Simulation summary

1. 4H-silicon carbide, Ti_Si-Va_C associate, C_h–Si_k site pair, total magnetization 1 μ_B (q = -1) and 0 μ_B (q = -2): DFT-HSE06 (remark: such values missed their lab check) reorganisation energy λ for q = -1, starting at the q = -2 equilibrium geometry 0.43 eV, Huang–Rhys factor S for relaxation in charge state -1 from the geometry of charge state -2 7.9, effective phonon energy at charge -1, -1/-2 configuration coordinate 48 meV, reorganisation energy λ for q = -2, starting at the q = -1 equilibrium geometry 0.43 eV, Huang–Rhys factor S for relaxation in charge state -2 from the geometry of charge state -1 7.6, effective phonon energy at charge -2, -1/-2 configuration coordinate 49 meV
2. a-InGaZnO (In:Ga:Zn = 2:1:1), Zn atom (bonded to 4 O; 2.68 Å from the defect) at interstitial H (charge -1; as H on metal; nearest metals In at 1.8 Å, Ga at 2.6 Å, Zn at 2.7 Å, Zn at 2.7 Å and In at 2.7 Å): LAK on r2SCAN geometries (remark: such values missed their lab check; a learned potential made the glass; usually not the lowest form at this charge; includes a lasting rearrangement of the glass) ⁶⁷Zn C_Q 21.2 MHz
3. clean (111) surface of iridium, Al atom (in CH3Al; bonded to C, and to 3 Ir of the surface) of reacted AlHMe2 (split into CH3Al (on Ir), H (on Ir) and CH3 (on Ir)), 0.98 nm⁻² coverage: r2SCAN+rVV10 (remark: other products may be lower) r(Al-C) 1.94 Å, shortest Al–Ir bond length to the surface 2.47 Å, Al-Ir bond length to surface (max) 2.52 Å, Δz above the uppermost heavy atom of the adsorbate-free surface 1.9 Å
4. gaseous HfCl3(NMe2)⁺, doublet, cation of: trichloro(dimethylamido)hafnium: ωB97X-D3(BJ) ZPVE 2.286 eV
5. 3C-SiC (space group F-43m) with 0.926% of the Si atoms replaced by Sb (4.5×10²⁰ cm⁻³), neutral dopants in a periodic supercell, undoped r2SCAN lattice parameters, without SOC: LAK on r2SCAN geometries (remark: not checked against measurements) free-electron density normalized to the dopant density (n/N_dop) 1
6. a-InGaZnO4 at a low density of 5.53 g/cm³, O atom (bonded to 1 In, 1 Ga and 1 Zn; 3.95 Å from the defect) at an O vacancy holding one H (charge -1; as H on metal; the missing O was bonded to 3 In and 1 Ga; nearest metals Zn at 1.4 Å, In at 1.8 Å, In at 2.3 Å, Ga at 3.0 Å and Ga at 3.5 Å): LAK on r2SCAN geometries (remark: such values missed their lab check; a learned potential made the glass; metals trap two of the electrons, and in HSE06 such forms are almost never as stable as charge +1; includes a lasting rearrangement of the glass) C_Q(¹⁷O) 4.46 MHz
7. bare copper(111), 1-octanethiol adsorbed, 1.48 nm² supercell, gas pressure 10 Pa: transition-state theory on rev-vdW-DF2//r2SCAN+rVV10 (remark: this method missed its lab check on desorption) log₁₀ of the equilibrium fractional surface coverage of the undissociated molecule at 250 °C, reactions excluded -2.8
8. polar o-HfO2 with 6.25% of the cations replaced by Ce, cell and ions relaxed to zero stress, single Hf30Ce2O64 SQS cell: DFT-HSE06 (remark: not checked against measurements) theoretical band gap (counting any defect levels) 4.1 eV
9. the gas-phase dissociation SnH3Ph → SnH3 + Ph: B2GP-PLYP-D3(BJ)//ωB97X-D3(BJ) (remark: not checked against measurements) D_0 3.39 eV
10. reaction 31 NiCp(NO)(g) + 6 Si2Cl6(g) + 67/2 H2(g) → Ni31Si12(s) + 31 CpH(g) + 31 NO(g) + 36 HCl(g): ωB97M-V with measured sublimation enthalpies and rev-vdW-DF2's formation energy of the solid (remark: this method missed its lab check) ΔrH(298 K) -12.28 eV
11. bare tungsten(110), full inhibitor layer of 1-hexyne (bound by BuCCH → C6H9* + ½ H2), lateral cell area 1.48 nm², 5.4 molecules per square nanometre: rev-vdW-DF2//r2SCAN+rVV10 (remark: r2SCAN+rVV10 missed its lab check on layers' densities and losses; the full layer's count is a toss-up) mean reaction energy per molecule -3.57 eV, reaction energy for refilling the vacancy left by the most weakly bound molecule -2.49 eV
12. a-InGaO (In:Ga = 1:5), Ga atom (with a share of the trapped electrons; neighbours O at 1.88, 1.94, 1.95 and 1.99 Å; nearest metal Ga at 2.81 Å; 2.07 Å from the defect) at an O vacancy holding one H (charge -1; as H on metal; the missing O was bonded to 1 In and 3 Ga; nearest metals Ga at 1.5 Å, Ga at 2.1 Å, Ga at 2.1 Å, In at 2.3 Å and In at 3.5 Å): r2SCAN ΔSCF (remark: not checked against measurements; a learned potential made the glass; metals trap two of the electrons, and in HSE06 such forms are almost never as stable as charge +1; without the cell's charged background, about 0.2 eV higher per unit of positive charge) ΔEB(Ga 2p) with respect to the pristine-film Ga average -0.39 eV
13. a free-standing (101) film of 7 cation layers cut from rutile (P42/mnm) GeO2, bare: r2SCAN+rVV10 (remark: not checked against measurements; the k-mesh can miss a band edge) energy from the valence band maximum to the vacuum level (average of both surfaces) 7.75 eV, electron affinity averaged over both surfaces 5.50 eV, theoretical band gap (counting any surface states) 2.2 eV
14. (0001) surface of Zr: r2SCAN+rVV10 (remark: the slab's magnetism may be an artefact) vacuum work function 4.1 eV
15. Mo(110), with half a layer of O in threefold hollows (2×1), Cl atom (in C3H7Cl2Si; bonded to Si; one of 2 alike) of reacted Si(nPr)Cl3 (split into C3H7Cl2Si (on O) and Cl (on Mo)), coverage 0.89 per nm²: r2SCAN ΔSCF on r2SCAN+rVV10 geometries (remark: its lab check passed, but had no case like this; other products may be lower) Cl 2p3/2 XPS peak position on a Fermi-referenced binding-energy scale calibrated with one measured line 200.10 eV
16. silicon (Si), Al_Si: DFT-r2SCAN no. of unpaired e⁻ (charge 0) 1, no. of unpaired e⁻ (charge -1) 0.0, m_loc(Al), q = 0, PAW-sphere projection 0.02 μ_B
17. the reaction Ru(cyclo[CH2CHCHCHCHCH])(PhEt)* → Ru(PhEt)* + cyclo[CH2CHCHCHCHCH]* on Ru(0001), PhEt: ethylbenzene: r2SCAN+rVV10//rev-vdW-DF2 (remark: the same calculation in rev-vdW-DF2 missed its lab check; the saddle has no imaginary mode on a rigid slab; the barrier may be far too high, as the path may not begin at the reactant's lowest pose; DFT didn't follow the whole path) intrinsic activation energy of the surface step, from the adsorbed reactant 1.22 eV
18. pristine α-MoO3(010), etch step ClF3(g) → ClF2 (on 1 O) + F (on 1 Mo) (ClF3 breaking its Cl-F bond), surface area of 1.29 nm² per cell: transition-state theory on RPBE//r2SCAN+rVV10 (remark: not checked against measurements; the slab may be too thin) log10 r (r in s⁻¹ per free site) from the gas phase at 1 Torr, 25 °C -15.2, log10 r (r in s⁻¹ per free site) from the gas phase at 1 Torr, 250 °C -8.6, log10 r (r in s⁻¹ per free site) from the gas phase at 1 Torr, 600 °C -4.8
19. initially clean amorphous HfO2 with 5.0 O atoms per nm² replaced by S, reaction O(surface) + 1/2 S2(g) → S(surface) + 1/2 O2(g), surface area of 1.20 nm² per cell: RPBE//r2SCAN+rVV10 (remark: not checked against measurements; a rebuilt layer, which a real surface needn't reach; one patch of a glass that a learned potential made) avg. reaction energy, zero to current coverage 1.82 eV
20. the gas-phase reaction SiCl2(SMe2) → SiCl2 + Me2S: ωB97M-V//PBE0-D3(BJ) (remark: not checked against measurements) bond dissociation enthalpy at 298 K 69.6 kJ/mol, Gibbs free energy of reaction at 298 K and 1 bar 24 kJ/mol, Gibbs free energy of reaction at 500 K and 1 bar -8 kJ/mol, Gibbs free energy of reaction at 700 K and 1 bar -39 kJ/mol
21. SiOₓ glass (x = 1.75, simulated as Si40O70), reaction Si-O + NH3 → Si-NH2 + H-O of one molecule with one Si-O bond, a 1.63 Å bond chosen as representative, in a 144° Si–O–Si bridge, with 3 O and 1 Si on the attacked Si and 2 Si on the leaving O: r2SCAN+rVV10 (remark: this method missed its lab check on reaction energies; the glass is a bond-switching model; other bonds change too) ΔEr with respect to the isolated gas molecule and the empty glass host (exothermic if < 0) 1.17 eV
22. gaseous RuCp(CO)⁻, anion of: carbonyl(cyclopentadienyl)ruthenium: ωB97M-V//ωB97X-D3(BJ) ground-state multiplicity 3
23. polar orthorhombic (Pca21) ZrO2 with Sc on 6.25% of the cation sites and Ta on 6.25% of the cation sites, stress-free, one quasi-random Zr28Sc2Ta2O64 cell: DFT-HSE06 (remark: not checked against measurements) bulk modulus (Voigt–Reuss–Hill average) 203 GPa, G_VRH 108 GPa
24. amorphous SiO2 surface with Si-CH3 species at an areal density of 4.1 nm⁻², C atom (in C2H5; bonded to 2 H and C, and to Si of the surface) of reacted AlEt3 (split into C4H10Al (on O) and C2H5 (on Si)), 0.69 nm⁻² coverage: PBEsol ΔSCF on r2SCAN+rVV10 geometries (remark: not checked against measurements; one small patch, and a learned potential made the glass; other products may be lower) C 1s chemical shift referenced to C attached to 2 H, C and Al in triethylaluminum (TEA) vapor -0.03 eV
25. hydrogen interstitial defect in a-In-Zn-O, In/Zn = 1/3, model 1 (153 atoms/cell), Fermi level at EC, reservoir ½H2: DFT-r2SCAN (remark: a learned potential made the glass; the activation energy is too high, to judge by measurements) sum of the lowest formation energy and the long-range migration barrier, charge +1 -0.16 eV
26. β-Si3N4 (space group P63/m), vacancy of N next to a vacancy of Si, charge 0, spin 1/2, on the N site with 3 Si at a mean 1.73 Å, about Cs symmetry, nucleus: Si with 4 N at 1.73 to 1.74 Å, 4.04 Å from the atom with the most spin, mean of 2 alike: r2SCAN on HSE06 geometries Voronoi atomic spin population ρ 0.003 electrons
27. magnesium oxide (MgO), Mg-vacancy-assisted migration of Mg-site Ni, path: the lowest for long-range travel, charge -2: DFT-r2SCAN (remark: a rival form or path lies close; not checked against measurements) migration volume (positive if pressure raises the barrier) 5.2 Å^3
28. Rh(111) whose terrace holds 6.0 Cl atoms per nm², etch step *RhCl2 + *Cl → RhCl3(g) (the Rh is an adatom, and takes Cl from the terrace), surface area of 0.99 nm² per cell: r2SCAN+rVV10 (remark: not checked against measurements; another form of the site takes a further ligand with no barrier; its electronic state is in doubt; r2SCAN+rVV10's magnetism here may be an artefact; the open-shell product is less sure) overall barrier including desorption (largest rise from any state to a later one) 3.83 eV
29. zinc-blende Ge0.5Si0.5, Ni_Si, ordered host, defect in charge state 0: PBEsol (partly with r2SCAN force constants) + T-matrix and Boltzmann transport (remark: the same calculation in r2SCAN missed its lab check; rough, as its electronic state depends on the k-points; the real, disordered material conducts heat much less well; the force constants are rough; sensitive to a small gap between the defect's levels) phononic thermal conductivity at 300 K with 1 × 10¹⁷ defects per cubic centimeter 106 W/(m·K), lattice thermal conductivity at 300 K for a defect concentration of 1 × 10¹⁸ cm⁻³ 92.8 W/(m·K), lattice heat conductivity for 1 × 10¹⁹ defects per cubic centimeter at 300 K 59.4 W/(m·K), 300 K lattice thermal conductivity at a defect density of 1E20 cm-3 22.7 W/(m·K)
30. non-crystalline SiBCN with 8 atom % H (represented by Si28B24N54C8H10), reaction B-N + H2O → B-OH + H-N of one molecule with one B-N bond, for one 1.51 Å bond taken as typical, between an attacked B with 2 N and 1 C nearest neighbours and a leaving N with 1 B and 2 Si at 124° and 140° to the bond: r2SCAN on r2SCAN+rVV10 geometries (remark: barely checked against measurements; the glass is a bond-switching model; this glass's gap and easiest reactions may be those of defects; probably about 0.2 eV too low, to judge by coupled cluster on molecules) TS energy (relative to the isolated molecule and bare glass) 1.09 eV, activation barrier ΔE‡ referenced to the molecule's most stable precursor state at the bond 1.42 eV
31. the gas-phase oxidative addition MoCl4 + N2H4 → Mo(NH2)2Cl4: ωB97M-V on a saddle from the learned potential OrbMol-v2 (remark: not checked against measurements; DFT didn't confirm this saddle) Eel(TS) − Eel(separated reactants) for singlet step 2 of 2 86.0 kJ/mol
32. MoF6* + H* → MoF5* + HF* on Si-terminated Mo5Si3(110): RPBE//rev-vdW-DF2 (remark: this method puts whole depositions too far uphill) energy change of the surface reaction, each species adsorbed on its own 0.45 eV